Computed values

Calculations on a neutral O vacancy (site 2 of 4) in WRu3O8 (space group Pmmm) (24-atom cell) with r2SCAN (remark: doubtful: the cells may differ in a second way, such as a distortion that only some of them made, so their differences needn't come from the stated change) yield a largest shift of a host atom of 0.153 Å.

Calculations on the tetragonal Pt2Si(100) surface (5.9 Å film) with PBEsol (remark: doubtful) yield a density of states within about 0.2 eV of the Fermi level of 0.380 states/eV per atom.

Calculations on HfZrMo2W2 (space group Imm2, #44) with optB88-vdW (remark: doubtful: it includes the strain energy of another functional's geometry) yield an energy of mixing from HfZrW4 and HfZrMo4 in the F-43m structure of 9.719 meV/atom.

With PBEsol, we obtain for PbSnSTe (space group Cm, #8) a highest zone-centre vibration of the computed cell of 162.9 cm⁻¹.

Calculations on Mg2CdZn3O6 (space group Cm, #8) with r2SCAN yield a lattice constant a of 12.01 Å, a lattice constant b of 3.303 Å and a lattice constant c of 7.790 Å.

With PBE+D3, we obtain for a sheet of Bi4AsTe4Cl (space group C2/m) (2 layers) an ionization energy of 4.68 eV.

With MACE-MPA-0 (machine-learned potential), we obtain for BNbS4 (space group I41/amd) a bulk modulus of 97 GPa.

With PBEsol, we obtain for neutral antisite arsenic on the indium sublattice (As(In)) in WZ InAs (36-atom cell) a calculated gap between filled and empty levels of 0.000 eV.

Calculations on the TiCoNiSi6(100) surface (space group I4mm, #107) (3.7 Å film) with PBE yield a work function of 4.67 eV.

Calculations on a nanosheet of PdTa2Se5 with HSE06 (remark: doubtful: the step to a band edge, which was taken from another method's bands, may not hold here) yield a calculated gap between filled and empty levels of 0.000 eV.

With AM05, we obtain for a neutral N interstitial in YSc3AlN5 (space group R3m) (30-atom cell, from the pure elements) (remark: doubtful: it includes the strain energy of another functional's geometry) a formation energy of 2.31 eV.

With rev-vdW-DF2, we obtain for WMoSSe3 (space group P3m1, #156) a calculated widest gap near the Fermi level of 0.784 eV and a calculated gap between filled and empty levels of 0.784 eV.